DFT results

Bi2O2Te(101)/MgF2(110)
functional: r2SCAN+rVV10 with HSE06 band edges
hole barrier from Bi2O2Te into MgF2: 7.55 eV

BaO(100)/RuAs2(101)
functional: r2SCAN+rVV10 with HSE06 band edges
hole barrier from BaO into RuAs2: -1.94 eV
electron barrier from RuAs2 into BaO: 0.29 eV

BaMgF4(010)/InGaAs2(112) [zincblende (110)]
functional: r2SCAN+rVV10 with HSE06 band edges
hole barrier from BaMgF4 into InGaAs2: -6.02 eV
electron barrier from InGaAs2 into BaMgF4: 2.88 eV

Sc2S3(001)/InP(110)
functional: r2SCAN+rVV10 with HSE06 band edges
hole barrier from Sc2S3 into InP: -0.65 eV
electron barrier from InP into Sc2S3: -0.10 eV

Ba2ZrS4(001)/Lu2O3(100)
functional: r2SCAN+rVV10 with HSE06 band edges
hole barrier from Ba2ZrS4 into Lu2O3: 1.34 eV
electron barrier from Lu2O3 into Ba2ZrS4: -3.02 eV

TlCl(110)/Sr2B2O5(001)
functional: r2SCAN+rVV10 with HSE06 band edges
hole barrier from TlCl into Sr2B2O5: 1.31 eV
electron barrier from Sr2B2O5 into TlCl: -2.59 eV

CsO(011)/CaMg2Sb2(0001)
functional: r2SCAN+rVV10 with HSE06 band edges
hole barrier from CsO into CaMg2Sb2: -0.73 eV
electron barrier from CaMg2Sb2 into CsO: 1.32 eV

AlInN2(010) [wurtzite (10-10)]/cubic GaN(111)A
functional: r2SCAN+rVV10 with HSE06 band edges
hole barrier from AlInN2 into GaN: -0.04 eV
electron barrier from GaN into AlInN2: -0.53 eV

tetragonal HfO2(100)/KHgF3(110)
functional: r2SCAN+rVV10 with HSE06 band edges
hole barrier from HfO2 into KHgF3: -0.56 eV
electron barrier from KHgF3 into HfO2: 3.57 eV

Immm LiC(011) on Fm-3m MnSe(100)
functional: r2SCAN+rVV10 with HSE06 band edges
hole barrier from LiC into MnSe: -2.99 eV
electron barrier from MnSe into LiC: -0.54 eV

hexagonal GaN(11-20)/AgAuF4(100)
functional: r2SCAN+rVV10 with HSE06 band edges
hole barrier from GaN into AgAuF4: -0.35 eV
electron barrier from AgAuF4 into GaN: 0.55 eV

LiRhO2(0001)/hexagonal MoS2(0001)
functional: r2SCAN+rVV10 with HSE06 band edges
hole barrier from LiRhO2 into MoS2: -0.01 eV
electron barrier from MoS2 into LiRhO2: 1.93 eV

BaS3(101)/Cs2TeBr6(111)
functional: r2SCAN+rVV10 with HSE06 band edges
hole barrier from BaS3 into Cs2TeBr6: 1.65 eV
electron barrier from Cs2TeBr6 into BaS3: 1.66 eV

RbN3(001)/HgCdTe2(001) [zincblende (100)]
functional: r2SCAN+rVV10 with HSE06 band edges
hole barrier from RbN3 into HgCdTe2: -1.75 eV
electron barrier from HgCdTe2 into RbN3: 3.38 eV

Cu3TaSe4(100)/SnO(001)
functional: r2SCAN+rVV10 with HSE06 band edges
hole barrier from Cu3TaSe4 into SnO: -0.89 eV
electron barrier from SnO into Cu3TaSe4: 1.27 eV

CuBr(110)/AlInP2(100) [zincblende (110)]
functional: r2SCAN+rVV10 with dielectric-dependent hybrid r2SCAN band edges
remark: not checked against measurements
hole barrier from CuBr into AlInP2: -0.42 eV
electron barrier from AlInP2 into CuBr: -0.11 eV

V2O5(001)/Ba2PbO4(112)
functional: r2SCAN+rVV10 with HSE06 band edges
hole barrier from V2O5 into Ba2PbO4: -1.80 eV
electron barrier from Ba2PbO4 into V2O5: -1.38 eV

NaHoS2(10-14)/YPtSb(110)
functional: r2SCAN+rVV10 with HSE06 band edges
remark: 4f levels left out
hole barrier from NaHoS2 into YPtSb: -2.67 eV
electron barrier from YPtSb into NaHoS2: -0.20 eV

Lu2Ti2O7(110)/Ba3MgNb2O9(11-20)
functional: r2SCAN+rVV10 with HSE06 band edges
hole barrier from Lu2Ti2O7 into Ba3MgNb2O9: -0.43 eV
electron barrier from Ba3MgNb2O9 into Lu2Ti2O7: -0.41 eV

CuInO2(01-12)/ScN(100)
functional: r2SCAN+rVV10 with HSE06 band edges
hole barrier from CuInO2 into ScN: -0.59 eV
electron barrier from ScN into CuInO2: 0.17 eV

LiO(0001)/RhF3(01-12)
functional: r2SCAN+rVV10 with HSE06 band edges
hole barrier from LiO into RhF3: 0.85 eV
electron barrier from RhF3 into LiO: 2.01 eV

B(01-12)/Ba2ZrS4(001)
functional: r2SCAN+rVV10 with HSE06 band edges
hole barrier from B into Ba2ZrS4: 1.67 eV
electron barrier from Ba2ZrS4 into B: 2.36 eV

CuGaTe2(110)/CdSnP2(110)
functional: hybrid DFT (HSE06)
remark: not checked against measurements
hole barrier from CuGaTe2 into CdSnP2: 0.60 eV
electron barrier from CdSnP2 into CuGaTe2: 0.60 eV

RbSmSe2(10-14)/Li2AgSb(110)
functional: r2SCAN+rVV10 with HSE06 band edges
remark: 4f levels left out
hole barrier from RbSmSe2 into Li2AgSb: -2.55 eV
electron barrier from Li2AgSb into RbSmSe2: -0.70 eV

Na2S(110)/ScPdSb(110)
functional: r2SCAN+rVV10 with HSE06 band edges
hole barrier from Na2S into ScPdSb: -2.87 eV
electron barrier from ScPdSb into Na2S: 0.32 eV

cubic CdSe(100)/AlSb(100), coincidence cell 2
functional: hybrid DFT (HSE06)
hole barrier from CdSe into AlSb: -0.90 eV

R-3m TlBiS2(0001) on Fm-3m Na2S(111)
functional: r2SCAN+rVV10 with HSE06 band edges
hole barrier from TlBiS2 into Na2S: 1.55 eV

GaSb(110)/GeSe(001)
functional: r2SCAN+rVV10 with HSE06 band edges
hole barrier from GaSb into GeSe: 0.16 eV
electron barrier from GeSe into GaSb: -0.56 eV

R3m InSe(0001) on I-42d MgSiAs2(100)
functional: r2SCAN+rVV10 with HSE06 band edges
hole barrier from InSe into MgSiAs2: -0.52 eV
electron barrier from MgSiAs2 into InSe: -1.15 eV

AlInP2(100) [zincblende (110)]/SrV2O6(001)
functional: r2SCAN+rVV10 with HSE06 band edges
hole barrier from AlInP2 into SrV2O6: 2.82 eV
electron barrier from SrV2O6 into AlInP2: 0.80 eV

Sb2Se3(101)/CaF2(110)
functional: r2SCAN+rVV10 with HSE06 band edges
hole barrier from Sb2Se3 into CaF2: 3.17 eV
electron barrier from CaF2 into Sb2Se3: -4.98 eV

Fm-3m Na2Te(111) on P-3m1 CaMg2N2(0001)
functional: r2SCAN+rVV10 with HSE06 band edges
hole barrier from Na2Te into CaMg2N2: -1.38 eV
electron barrier from CaMg2N2 into Na2Te: -1.96 eV